First-principles data

PbBrI (P3m1, trigonal) (+1.6% biaxial strain in the (0001) plane) was studied in rev-vdW-DF2, where its total energy per atom referenced to zero strain equals 1.604 meV per atom and its mean in-plane normal stress in the tension-positive convention equals 0.424 GPa. Within r2SCAN, Na2NiAlF7 weberite (remark: doubtful) is found to have a hole effective mass (harmonic mean over directions) of 8.117 m₀. Within r2SCAN, NaPt3C (P6/mmm, hexagonal) (on the lattice of NaPt3B) is found to have an average nearest-neighbor distance of 2.258 angstrom and a mean bond length between the C site and its 6 nearest neighbours of 2.130 angstrom. Within PBE, AgBiO2 (R-3m, rhombohedral) is found to have a mean atomic volume of 15.9 A^3/atom. Within PBE, Sc5Al2N7 (R-3m) (remark: doubtful: the gap is so narrow that the bands may be inverted) is found to have an effective mass of electrons of 0.30 m₀. A sheet of Tl4O3 (+2% biaxial strain in its plane) was studied in PBEsol, where its total energy per atom referenced to zero strain equals 1.819 meV per atom and its mean normal membrane stress (tension positive) equals 1.190 N/m. Li2TaNbO6 (C2, monoclinic) (-0.75% biaxial strain in the (001) plane) was studied in LDA, where its lattice constant a equals 4.948 angstrom, its unit cell dimension b equals 9.442 angstrom, its lattice parameter c equals 4.936 angstrom, its ρ equals 5.682 g/cc, its average nearest-neighbor distance equals 1.964 angstrom and its minimum first-shell coordination distance d_min of Nb equals 1.936 angstrom. Within PBE, L12 Fe3Ga (Pm-3m) (-2.4% uniaxial strain along [001]) is found to have a softest optical mode frequency at q = 0 (negative if unstable) of 179.5 1/cm. Ni2Al3 (P-3m1, trigonal) (on the lattice of Pt2Al3) was studied in PW91, where its density of states N(E) averaged over approximately EF ± 0.2 eV equals 0.300 states/eV per atom. Y2SeTe2 (P-6m2) was studied in PBE, where its elastic constant C13 equals 10.51 GPa, its elastic constant C33 equals 112.4 GPa, its elastic constant C44 equals 10.16 GPa, its Poisson's ratio from the Hill-averaged bulk and shear moduli equals 0.362, its longitudinal acoustic velocity (polycrystalline average) equals 3.640 km/s and its vt (polycrystal) equals 1.692 km/s. Within PET-MAD-S 1.6 (machine-learned potential), violarite (FeNi2S4) (-1% biaxial strain in the (110) plane) is found to have a total energy per atom referenced to zero strain of 2.072 meV per atom and a mean in-plane normal stress in the tension-positive convention of -2.335 GPa. Within r2SCAN, a freestanding sheet of WMo3SSe7 (-2% biaxial strain in its plane) is found to have an average nearest-neighbor distance of 2.486 angstrom, a thickness t measured between outermost atomic centres of 3.450 angstrom, a minimum first-shell coordination distance d_min of Se of 2.512 angstrom and a distance from selenium to the furthest atom in its first coordination sphere of 2.530 angstrom.